Ga₂CoHf₆ (P6̄2m, No. 189), external pressure of 12 GPa / PET-OMat-S (machine-learned potential) / average volume per atom 17.6 A^3/atom
Zn2CdHgSe4 (I-42m) / PET-OMAD-S (machine-learned potential) / stiffness matrix element C44 28.98 GPa / ν (Hill average) 0.334 / isotropic aggregate VP 3.658 km s⁻¹ / shear sound speed (polycrystalline) 1.828 km s⁻¹ / elastic-constant Debye temperature TD 208.1 K
Mn6ZnSn (Pm), at 8 GPa / HISS (remark: doubtful: the cells may be in different spin or electronic states, so their differences needn't come from the stated change) / near-Fermi-level density of states (DOS, window half-width ≈ 0.2 eV) 0.303 states/eV per atom / maximum site-projected spin moment 3.922 μ_B
Pd₅Co (R32, No. 155), -3% (0001) biaxial strain, out-of-plane dimension fixed / DFT-PBEsol / near-Fermi-level density of states (DOS, window half-width ≈ 0.2 eV) 1.207 states/eV per atom / spin polarisation of the electronic states near the Fermi level -60.80 % / maximum site-projected spin moment 2.203 μ_B / E_strain 42.15 meV atom⁻¹ / mean in-plane normal stress in the tension-positive convention -17.55 GPa
GaMn₆Ge (P6̄m2, No. 187) / DFT (r2SCAN) / near-Fermi-level density of states (DOS, window half-width ≈ 0.2 eV) 0.805 states/eV per atom / spin polarisation of the electronic states near the Fermi level -41.91 % / polycrystalline shear modulus in the Voigt-Reuss-Hill approximation 60.84 GPa / Young's modulus E in the Hill approximation 134.0 GPa / stiffness matrix element C11 123.2 GPa / stiffness matrix element C12 17.83 GPa
NiMnTe₂O₈ (P3̄m1, No. 164) / DFT-PBEsol / directionally averaged hole effective mass (harmonic mean) 0.935 m_0 / maximum site-projected spin moment 2.441 μ_B
Ca₄SbBr₅ (C2/m, No. 12), uniaxial strain ε = +3% along [010] / HISS / theoretical minimum direct band gap 2.667 eV
Pt₄ScBa₃ (P4/mmm, No. 123) / hybrid DFT (HSE06) / near-Fermi-level density of states (DOS, window half-width ≈ 0.2 eV) 0.245 states/eV per atom
Ti₂MoNbO₈ (C222, No. 21) / MS2 / total magnetic moment per atom 0.25 μ_B/atom
HfSn3S7Se (R3m) / TASK / electron effective mass m* 0.44 m_0
C₆HI₂N₃O₆ (C2, No. 5) / r²SCAN+rVV10 / average volume per atom 14.8 A^3/atom
Zr2Ti2Ru3N7 (R3m) / hybrid DFT (HSE06) (remark: doubtful: it includes the strain energy of another functional's geometry) / ΔEf -0.84 eV/atom
niobium (Nb), sheared by +5.4% between the [110] and [001] axes / DFT (r2SCAN) / mean distance to the closest neighbouring atom 2.789 Å / shortest bond length from Nb to its first coordination sphere 2.789 Å / distance from Nb to its farthest first-shell neighbor 2.935 Å
Bi₄Rh₃CoS₄ (R3, No. 146) / hybrid DFT (HSE06) / ΔEf -0.48 eV/atom
CrUBa₂O₆ (P4/mmm, No. 123), P4/mmm configuration, 33% heteroatomic pairs / hybrid DFT (HSE06) / theoretical electronic band gap 2.91 eV
InCo₂Lu (Pmma, No. 51) / AM05 / total magnetic moment per atom 0.61 μ_B/atom
Ni₆FeW (P4/mmm, No. 123), external pressure of 2.5 GPa / DFT (LDA) / total magnetic moment per atom 0.55 μ_B/atom
CuAg₂SbTe₄ (I4̄2m, No. 121) / MACE-MPA-0 (machine-learned potential) / stiffness matrix element C44 11.89 GPa / ν (Hill average) 0.405 / isotropic aggregate VP 2.839 km s⁻¹ / shear sound speed (polycrystalline) 1.135 km s⁻¹ / elastic-constant Debye temperature TD 120.3 K
BaSr2Ti3O9 (P-3m1) / mBJ / directionally averaged hole effective mass (harmonic mean) 1.365 m_0
Co₃RhC (Pm3̄m, No. 221) / hybrid DFT (HSE06) / theoretical electronic band gap 0.00 eV
Au₂Rb₂Cs₂PAs (Pm, No. 6) / DFT-PBEsol / ΔEf -0.46 eV/atom
ZrY₂O₃ (P3̄m1, No. 164) / MACE-MPA-0 (machine-learned potential) / softest optical mode frequency at q = 0 (negative if unstable) 56.66 cm⁻¹
Nb3VSi2Sn2 (P-6m2) / PET-OMat-S (machine-learned potential) (remark: without LO-TO splitting) / highest phonon wavenumber at q = 0 (without LO–TO splitting) 429 cm⁻¹
Nb₄CdCaO₁₂ (C2/m, No. 12) / DFT (r2SCAN) / electron effective mass m* 1.40 m_0
CdMo₃ (Pm3̄n, No. 223) / hybrid DFT (HSE06) / near-Fermi-level density of states (DOS, window half-width ≈ 0.2 eV) 0.488 states/eV per atom
Pt₃BaB (P4mm, No. 99) / DFT-PBEsol / softest optical mode frequency at q = 0 (negative if unstable) 86.28 cm⁻¹
ZnIn₄S₃ (P2/c, No. 13) / DFT (r2SCAN) / average Zn-site bond length (6 nearest neighbors) 2.780 Å
Ge₂SnCl₇F (Cm, No. 8) / DFT (r2SCAN) (remark: doubtful: it includes the strain energy of another functional's geometry) / ΔEf -1.14 eV/atom
Al₃Ni₂CoZr₂Hf (Amm2, No. 38), (001) in-plane biaxial strain of -2% / DFT (r2SCAN) / a-axis lattice constant 3.441 Å / b 11.52 Å / c 6.961 Å / volumetric mass density 7.440 g/cm³ / mean distance to the closest neighbouring atom 2.532 Å / shortest bond length from Al to its first coordination sphere 2.396 Å
AuLuOS (Cmme, No. 67) / mBEEF / theoretical electronic band gap 0.37 eV
WHfCSi (R3m, No. 160) / SevenNet-l3i5 (machine-learned potential) / polycrystalline shear modulus in the Voigt-Reuss-Hill approximation 61.59 GPa / Young's modulus E in the Hill approximation 166.8 GPa / stiffness matrix element C11 255.7 GPa / stiffness matrix element C12 113.2 GPa / stiffness matrix element C13 183.6 GPa / stiffness matrix element C33 307.4 GPa
carbon dioxide (CO₂) (P4₂/mnm, No. 136), external pressure of 4 GPa / vdW-DF3-opt1 / softest optical mode frequency at q = 0 (negative if unstable) 148.8 cm⁻¹